| Compound | Symmetry | System | Method | Remark | Result |
|---|---|---|---|---|---|
| monoclinic HfO2 | P2_1/c | complex of an oxygen interstitial and a niobium atom occupying a hafnium lattice site, charge -1, atom: O with 1 Nb at 2.00 Å, 2 Hf at 2.17 to 2.23 Å and 5 O at 2.28 to 2.57 Å, part of the defect | PBEsol ΔSCF on r²SCAN geometries | such values missed their lab check | core-level O 1s binding-energy shift (relative to the mean over O's sites in the perfect crystal) -0.91 eV |
| a-InGaZnO (In:Ga:Zn = 2:1:1) | - | O atom (of a hydroxyl; neighbours Ga at 1.87 Å (which has 4 O), In at 2.17 Å (6 O); H at 0.983 Å; 0.98 Å from the defect) at interstitial H (charge +1; as a hydroxyl; nearest metals Ga at 2.3 Å, In at 2.6 Å, In at 2.8 Å, Ga at 3.1 Å and In at 3.2 Å) | HSE06 ΔSCF on r²SCAN geometries | a learned potential made the glass; includes a lasting rearrangement of the glass; without the cell's charged background, about 0.2 eV higher per unit of positive charge | core-level O 1s binding-energy shift (relative to its element's mean in the defect-free film) 1.63 eV |
| Ti3AlC(001)–amorphous HfO2–Ti3AlC(001) junction | - | O atom (bonded to 2 Hf at 1.91 to 1.99 Å with an angle of 122°; 2.2 Å from the defect's centre; 2.3 Å into the amorphous HfO2 from the electrode's outer plane) at a Ti vacancy (in the electrode's outer plane) in a stack | PBEsol ΔSCF on r²SCAN geometries | atoms' shifts narrowly missed their lab check; one small model of the interface; the stack's own moments are left out; the shift's zero is unsure by a few tenths of an eV | core-level O 1s binding-energy shift (relative to the mean line 3 to 5.5 Å from the metal in the amorphous HfO2 without the defect) -0.58 eV; initial-state part of the O 1s shift (relative to the mean line 3 to 5.5 Å from the metal in the amorphous HfO2 without the defect) -0.48 eV; final-state (screening) part of the O 1s shift (relative to the mean line 3 to 5.5 Å from the metal in the amorphous HfO2 without the defect) -0.10 eV |
| SiO2 on Si0.75Ge0.25(001) pseudomorphic to Si | - | O atom (bonded to 2 Si at 1.65 to 1.66 Å with an angle of 147°; 2.5 Å from the defect's centre; 1.2 Å into the amorphous SiO2 from the interface) at a Si dangling bond (backed by two Si and one Ge, a model of the Pb1 centre) with added OH (charge 0; 0.2 Å into the amorphous SiO2 from the interface) in a stack | PBEsol ΔSCF on HSE06 geometries | atoms' shifts narrowly missed their lab check; one small model of the interface; the alloy is an ordered stand-in | core-level O 1s binding-energy shift (relative to the mean line inside the amorphous SiO2 without the defect) -0.25 eV; initial-state part of the O 1s shift (relative to the mean line inside the amorphous SiO2 without the defect) 0.60 eV; final-state (screening) part of the O 1s shift (relative to the mean line inside the amorphous SiO2 without the defect) -0.85 eV |
| a-InGaZnO (In:Ga:Zn = 3:1:2) | - | O atom (neighbours Ga at 1.82 Å (which has 4 O), Zn at 2.00 Å (3 O), In at 2.11 Å (5 O), Zn at 2.24 Å (6 O); 2.41 Å from the defect) at an O vacancy holding one H (charge -1; as H on metal; the missing O was bonded to 1 In and 2 Zn; nearest metals Zn at 1.8 Å, In at 1.9 Å, Zn at 1.9 Å, In at 3.1 Å and Ga at 3.5 Å) | r²SCAN ΔSCF | not checked against measurements; a learned potential made the glass; it may ionize in a larger cell; metals trap two of the electrons, and in HSE06 such forms are almost never as stable as charge +1; without the cell's charged background, about 0.2 eV higher per unit of positive charge | core-level O 1s binding-energy shift (relative to its element's mean in the defect-free film) -0.16 eV |
| a-HfO2/a-SiO2 stack | - | O atom (bonded to 1 H at 1.01 Å, 1 Si at 1.65 Å and 1 Hf at 2.24 Å; bonded to the added H; 0.2 Å into the amorphous HfO2 from the interface) at interstitial H (charge +1; 0.1 Å into the amorphous SiO2 from the interface) in a stack | PBEsol ΔSCF on HSE06 geometries | atoms' shifts narrowly missed their lab check; one small model of the interface | core-level O 1s binding-energy shift (relative to the same atom without the defect) 2.36 eV; initial-state part of the O 1s shift (relative to the same atom without the defect) 1.76 eV; final-state (screening) part of the O 1s shift (relative to the same atom without the defect) 0.60 eV |
| amorphous InGaO_x (In/Ga = 3/1) | - | O atom (neighbours Ga at 1.97 Å (which has 5 O), Ga at 2.05 Å (6 O), In at 2.33 Å (6 O), In at 2.33 Å (6 O)), no defects, quench #6 | LAK ΔSCF on r²SCAN geometries | not checked against measurements; a learned potential made the glass | core-level O 1s binding-energy shift (relative to its element's mean in the defect-free film) -0.44 eV |
| orthorhombic Hf0.5Zr0.5O2(100)/amorphous SiO2 stack | - | O atom (bonded to 2 Hf at 2.06 to 2.36 Å and 2 Zr at 2.14 to 2.28 Å; 2.4 Å from the defect's centre; 5.4 Å into the orthorhombic Hf0.5Zr0.5O2 from the interface) at an O vacancy (charge +1; spin moment 1 μB; 4.5 Å into the orthorhombic Hf0.5Zr0.5O2 from the interface) in a stack | PBEsol ΔSCF on HSE06 geometries | atoms' shifts narrowly missed their lab check; one small model of the interface; the alloy is an ordered stand-in; the mean of any spin-split line | core-level O 1s binding-energy shift (relative to the same atom without the defect) 0.21 eV |
| amorphous GaZnO_x (Ga/Zn = 1/5) | - | O atom (of those within 4 Å) whose 1s level changes most at an O vacancy (charge +2) | r²SCAN ΔSCF | not checked against measurements; a learned potential made the glass; without the cell's charged background, about 0.2 eV higher per unit of positive charge; some sites include a lasting rearrangement of the glass | core-level O 1s binding-energy shift (relative to its element's mean in the defect-free film, mean over the 7 sites where it's bonded to 4 Zn) 0.50 eV |
| amorphous In-Ga-Zn oxide (In:Ga:Zn = 3:2:1) | - | O atom (of a hydroxyl; neighbours Ga at 1.99 Å (which has 5 O), Ga at 2.04 Å (6 O); H at 0.984 Å; 0.98 Å from the defect) at interstitial H (charge -1; as a hydroxyl; nearest metals Zn at 2.4 Å, Ga at 2.4 Å, Ga at 2.5 Å, Ga at 2.7 Å and In at 2.9 Å) | LAK ΔSCF on r²SCAN geometries | a learned potential made the glass; metals trap two of the electrons, and in HSE06 such forms are almost never as stable as charge +1; includes a lasting rearrangement of the glass; without the cell's charged background, about 0.2 eV higher per unit of positive charge | core-level O 1s binding-energy shift (relative to its element's mean in the defect-free film) 0.55 eV |
| a-InGaZnO (In:Ga:Zn = 2:3:1) | - | O atom (neighbours Ga at 1.96 Å (which has 4 O), In at 2.22 Å (5 O), In at 2.27 Å (5 O), In at 2.30 Å (6 O); 2.42 Å from the defect) at an O vacancy (charge +2; the missing O was bonded to 4 In; nearest metals In at 2.2 Å, In at 2.4 Å, In at 2.6 Å, Ga at 2.7 Å and In at 2.8 Å) | HSE06 ΔSCF on r²SCAN geometries | not checked against measurements; a learned potential made the glass; without the cell's charged background, about 0.2 eV higher per unit of positive charge | core-level O 1s binding-energy shift (relative to its element's mean in the defect-free film) 0.68 eV |
| bixbyite-phase In2O3 (111) surface after fluorination (3.4 × 10¹⁴ bridging F atoms/cm²) | - | O atom (in C5HF6O2; bonded to C, and to In of the surface; one of 2 alike) of reacted hexafluoroacetylacetone (enol) (split into C5HF6O2 (on In) and H (on O)), coverage 0.56 × 10¹⁴ cm⁻² | PBEsol ΔSCF on r²SCAN+rVV10 geometries | not checked against measurements; other products may be lower | core-level O 1s binding-energy shift (relative to O bonded to C in gaseous Hhfac) -1.29 eV |
| sandwich of non-crystalline Ta2O5 between TiN(001) slabs (oxygen content raised by 5.2 atoms per nm²) | - | O atom (bonded to 1 H at 0.97 Å, 1 Ti at 2.06 Å and 1 Ta at 2.13 Å; bonded to the added H; 2.0 Å into the amorphous Ta2O5 from the electrode's outer plane) at interstitial H (2.4 Å into the amorphous Ta2O5 from the electrode's outer plane) in a stack | LAK ΔSCF on r²SCAN geometries | atoms' shifts narrowly missed their lab check; one small model of the interface | core-level O 1s binding-energy shift (relative to the same atom without the defect) 1.94 eV |
| Si(001)/SiO2/HfO2 structure with lanthanum incorporated in the gate dielectric | - | O atom (bonded to 2 Si at 1.64 to 1.65 Å with an angle of 144°; 2.0 Å from the defect's centre; 0.1 Å into the Si from the Si/SiO2 interface at the channel's upper face) at a Si dangling bond (backed by two Si and one O) with added F (charge 0; 0.1 Å into the amorphous SiO2 from the Si/SiO2 interface at the channel's upper face) in a stack | HSE06 ΔSCF | atoms' shifts narrowly missed their lab check; one small model of the interface; includes this model's interface dipole | core-level O 1s binding-energy shift (relative to the mean line inside the amorphous SiO2 on the channel's upper face without the defect) -0.97 eV |
| a-InGaZnO (In:Ga:Zn = 1:3:2) | - | O atom (neighbours Ga at 1.91 Å (which has 4 O), Ga at 2.02 Å (5 O), Zn at 2.24 Å (4 O), In at 2.26 Å (6 O); 2.18 Å from the defect) at an O vacancy holding one H (charge +1; as H on metal; the missing O was bonded to 2 Ga and 2 Zn; nearest metals Zn at 1.7 Å, Ga at 1.9 Å, Ga at 2.3 Å, Zn at 2.4 Å and Ga at 3.4 Å) | LAK ΔSCF on r²SCAN geometries | not checked against measurements; a learned potential made the glass; without the cell's charged background, about 0.2 eV higher per unit of positive charge | core-level O 1s binding-energy shift (relative to its element's mean in the defect-free film) -0.23 eV |
| amorphous InGaO_x (In/Ga = 2/1) | - | O atom (of a hydroxyl; neighbours In at 2.16 Å (which has 5 O), In at 2.21 Å (6 O); H at 0.971 Å; 0.97 Å from the defect) at interstitial H (charge -1; as a hydroxyl; nearest metals In at 2.8 Å, In at 2.9 Å, Ga at 2.9 Å, In at 3.0 Å and In at 3.1 Å) | r²SCAN ΔSCF | a learned potential made the glass; metals trap two of the electrons, and in HSE06 such forms are almost never as stable as charge +1; includes a lasting rearrangement of the glass; without the cell's charged background, about 0.2 eV higher per unit of positive charge | core-level O 1s binding-energy shift (relative to its element's mean in the defect-free film) 1.38 eV |
| α-cristobalite SiO2 (101) with silanol number αOH = 4.9 nm⁻² (single silanols) | - | O atom (bonded to C and Ga; accepting 2 H bonds from O) of intact adsorbed GaMe2(OiPr), coverage 0.61 × 10¹⁴ cm⁻² | HSE06 ΔSCF on r²SCAN+rVV10 geometries | not checked against measurements | core-level O 1s binding-energy shift (relative to O bonded to C and Ga in gaseous GaMe2(OiPr)) 0.39 eV |
| B4 ZnO | - | complex of an indium atom occupying a zinc lattice site and a silver atom occupying a zinc lattice site, charge 0, atom: O with 2 Zn at 1.94 Å, 1 In at 2.03 Å and 1 Ag at 2.37 Å, 2.0 Å from the defect | r²SCAN ΔSCF | such values missed their lab check | core-level O 1s binding-energy shift (relative to the perfect crystal) -0.23 eV; initial-state part of the O 1s shift (relative to the perfect crystal) -0.07 eV; final-state (screening) part of the O 1s shift (relative to the perfect crystal) -0.16 eV |
| amorphous GaZnO_x (Ga/Zn = 5/1) | - | O atom (of those within 4 Å) whose 1s level changes most at an O vacancy (charge 0) | HSE06 ΔSCF on r²SCAN geometries | not checked against measurements; a learned potential made the glass; some sites include a lasting rearrangement of the glass | core-level O 1s binding-energy shift (relative to its element's mean in the defect-free film, mean over 32 sites) -0.40 eV; core-level O 1s binding-energy shift (relative to its element's mean in the defect-free film, lowest of 32 sites) -1.43 eV; core-level O 1s binding-energy shift (relative to its element's mean in the defect-free film, highest of 32 sites) 0.47 eV; scatter (1σ) of the core-level O 1s binding-energy shift (over 32 sites) 0.55 eV; core-level O 1s binding-energy shift (relative to its element's mean in the defect-free film, mean over the 3 sites where it's bonded to 2 Ga) -1.02 eV; core-level O 1s binding-energy shift (relative to its element's mean in the defect-free film, mean over the 14 sites where it's bonded to 2 Ga and 1 Zn) -0.30 eV |
| amorphous Al2O3 on amorphous SiO2 | - | O atom (bonded to 1 H at 1.01 Å and 2 Al at 1.75 to 1.85 Å; bonded to the added H; 2.3 Å into the amorphous Al2O3 from the interface) at an O vacancy with added 2 H (charge +4; 2.0 Å into the amorphous Al2O3 from the interface) in a stack | r²SCAN ΔSCF on HSE06 geometries | atoms' shifts narrowly missed their lab check; one small model of the interface; includes a wider rearrangement of the stack; an unsure alignment; atoms move off their sites; the passivant doesn't stay bonded at the defect | core-level O 1s binding-energy shift (relative to the same atom without the defect) 3.84 eV |
| SiO2 on (001) silicon | - | O atom (bonded to 2 Si at 1.64 to 1.65 Å with an angle of 136°; 3.5 Å from the defect's centre; 0.2 Å into the amorphous SiO2 from the interface) at a Si dangling bond (backed by three Si, a centre of the Pb family) (charge -1; 0.8 Å into the Si from the interface) in a stack | HSE06 ΔSCF | atoms' shifts narrowly missed their lab check; one small model of the interface | core-level O 1s binding-energy shift (relative to the same atom without the defect) -0.77 eV |
| hydroxyl-terminated hexagonal La2O3(0001) with a surface OH density of 10.0 nm⁻² | - | surface O atom (bonded to 3 La, and to Al of the adsorbate; 0.8 Å below the adsorbate-free surface's top heavy atom) beside the adsorbed product of the step O-AlEt2* + H2O → O-AlEt(OH)* + C2H6 (earlier: AlEt3 monomer binds at O-H and loses Et as C2H6), coverage 0.83 × 10¹⁴ cm⁻² | HSE06 ΔSCF on r²SCAN+rVV10 geometries | its lab check passed, but had no case like this; one of several forms of this termination; the surface is metastable, as it has a lower form; the substrate's O line converged slowly; the product may have lower forms; a little less sure, as it converged slowly | core-level O 1s binding-energy shift (relative to the substrate's own line) 0.83 eV |
| bare (111)-oriented copper surface | - | O atom (bonded to C and Ge) of intact adsorbed Ge(OMe)4, coverage 1.14 × 10¹⁴ cm⁻² | RPBE ΔSCF on r²SCAN+rVV10 geometries | not checked against measurements; at best metastable, as a reacted form is lower; the hole is probably overscreened in this small cell | core-level O 1s binding-energy shift (relative to O bonded to C and Ge in gaseous Ge(OMe)4, after adding the adsorbate-free surface's work function) -2.04 eV |
| amorphous In-Ga-Zn oxide (In:Ga:Zn = 5:1:3) | - | O atom (of those within 4 Å) whose 1s level changes most at an O vacancy (charge +2) | r²SCAN ΔSCF | not checked against measurements; a learned potential made the glass; without the cell's charged background, about 0.2 eV higher per unit of positive charge; some sites aren't minima in HSE06; some sites include a lasting rearrangement of the glass | core-level O 1s binding-energy shift (relative to its element's mean in the defect-free film, mean over 27 sites) 0.20 eV; core-level O 1s binding-energy shift (relative to its element's mean in the defect-free film, lowest of 27 sites) -0.75 eV; core-level O 1s binding-energy shift (relative to its element's mean in the defect-free film, highest of 27 sites) 1.04 eV; core-level O 1s binding-energy shift (relative to its element's mean in the defect-free film, mean over the 6 sites where it's bonded to 2 In and 2 Zn) 0.43 eV; core-level O 1s binding-energy shift (relative to its element's mean in the defect-free film, mean over the 5 sites where it's bonded to 3 In and 1 Zn) 0.38 eV |